First-principles data

Within RPBE//rev-vdW-DF2, the reaction CCHCHCHO* + O* → CCHCCHO* + OH* on the Mo(321) surface is found to have an activation barrier with respect to the separately adsorbed reactants of 1.70 eV.
Within RPBE//rev-vdW-DF2, the reaction CH3C(CH2)NC* + O* → CH3C(CH)NC* + OH* on Ni(111) is found to have an activation barrier with respect to the separately adsorbed reactants of 0.88 eV.
the Al(CH<sub>3</sub>)<sub>2</sub>* + Ti(CH<sub>3</sub>)Cl<sub>3</sub>* ⟶ Al(CH<sub>3</sub>)<sub>2</sub>Cl* + Ti(CH<sub>3</sub>)Cl<sub>2</sub>* step at the Al-terminated γ-TiAl (110) slab was studied in r2SCAN+rVV10//rev-vdW-DF2 (remark: the same calculation in rev-vdW-DF2 missed its lab check; the energy of spin polarization is rev-vdW-DF2's; only an estimate, as no saddle converged; the slab's lower magnetic state isn't used), where its activation barrier with respect to the separately adsorbed reactants equals 0.40 eV.
the reaction Ru(tmm)(CO)3* + O* → Ru(CH2C(CH)CH2)(CO)3* + OH* on Ru(10-11) (tmm: trimethylenemethane) was studied in optB88-vdW//rev-vdW-DF2 (remark: the same calculation in rev-vdW-DF2 missed its lab check), where its activation barrier with respect to the separately adsorbed reactants equals 1.43 eV.
Within r2SCAN+rVV10//rev-vdW-DF2, the reaction Rh(Me-amd)(CO)2* + H* → Rh(CO)2* + HMe-amd* on Si-terminated MnP-type RhSi(011) (axes b < a < c) (HMe-amd: N,N'-dimethylacetamidine, Me-amd: N,N'-dimethylacetamidinate) (remark: the same calculation in rev-vdW-DF2 missed its lab check) is found to have an activation barrier with respect to the separately adsorbed reactants of 0.54 eV.
the elementary step *WO<sub>2</sub>Cl<sub>2</sub> + *SiH<sub>3</sub> → *WO<sub>2</sub>Cl + *SiH<sub>3</sub>Cl on the W(110) surface was studied in optB88-vdW//rev-vdW-DF2 (remark: the same calculation in rev-vdW-DF2 missed its lab check; a pose with a barely broken bond is lower), where its activation barrier with respect to the separately adsorbed reactants equals 1.12 eV.
the step in which adsorbed AlH<sub>2</sub> and adsorbed NiCl<sub>2</sub> react to give adsorbed AlH<sub>2</sub>Cl and adsorbed NiCl on Al/Ni-terminated NiAl(110) was studied in RPBE//rev-vdW-DF2 (remark: the saddle is only one stage's, and another may be higher; DFT didn't follow the whole path), where its activation barrier with respect to the separately adsorbed reactants equals 0.21 eV.
the reaction Ir(CH2CHCH2)* + O* → Ir* + CH2CH(CH2)O* on Ir(211) was studied in rev-vdW-DF2 (remark: this method missed its lab check; the saddle is only one stage's, and another may be higher; DFT didn't follow the whole path), where its activation barrier with respect to the separately adsorbed reactants equals 2.46 eV.